Simulation summary

We ran PBEsol on the (110) surface of HfZrTi2N4 in P4mm (11.0 Å film) and found that its mean density of states in a window of roughly ±0.2 eV centred on EF is 0.387 states/eV per atom.

When the (100) surface plane of BaCo₂Ga₅ in #71 (10.1 Å film) is calculated with PBEsol, the mean density of states in a window of roughly ±0.2 eV centred on EF is 0.679 states/eV per atom.

We ran r2SCAN on the (10-11) surface of Ir3Co2 in R-3m (9.2 Å film) and found that its mean density of states in a window of roughly ±0.2 eV centred on EF is 1.074 states/eV per atom, its spin polarization near the Fermi level is -26.17 % and its maximum local spin moment is 2.195 μB.

We ran HSE06 on PuCl₃ in #176 (remark: doubtful) and found that its mean density of states in a window of roughly ±0.2 eV centred on EF is 0.730 states/eV per atom and its spin polarization near the Fermi level is 100 %.

When the (101̄0) surface plane of Au₅Cu in #189 (17.0 Å film) is calculated with HSEsol, the mean density of states in a window of roughly ±0.2 eV centred on EF is 0.239 states/eV per atom.

We ran HSE06 on the (10-10) surface of SrPt2Ge in P63/mmc (11.3 Å film) and found that its mean density of states in a window of roughly ±0.2 eV centred on EF is 0.309 states/eV per atom.

When the (112̄0) surface plane of YPd₂Si in #194 (10.6 Å film) is calculated with PBEsol, the mean density of states in a window of roughly ±0.2 eV centred on EF is 0.577 states/eV per atom.

When the (001) surface plane of Ca₃MgIn in #63 (10.9 Å film) is calculated with HSE12s, the mean density of states in a window of roughly ±0.2 eV centred on EF is 0.551 states/eV per atom.

When a freestanding sheet of SbNbSe₄ in #12 (1 layer) is calculated with rev-vdW-DF2 (remark: doubtful: the cells may differ in a second way, such as a distortion that only some of them made, so their differences needn't come from the stated change), the mean density of states in a window of roughly ±0.2 eV centred on EF is 0.206 states/eV per atom.

We ran r2SCAN+SOC on the (11-20) surface of BaAu3Si in R3m (16.9 Å film) (remark: doubtful: the cells may differ in a second way, such as a distortion that only some of them made, so their differences needn't come from the stated change) and found that its mean density of states in a window of roughly ±0.2 eV centred on EF is 0.339 states/eV per atom.

We ran PBEsol on the (101̄0) surface plane of V₂W in #164 (11.0 Å film) and found that its mean density of states in a window of roughly ±0.2 eV centred on EF is 1.312 states/eV per atom.

When the (100) surface of HfCuGe2 in P4/nmm (5.6 Å film) is calculated with HISS+SOC, the mean density of states in a window of roughly ±0.2 eV centred on EF is 0.461 states/eV per atom.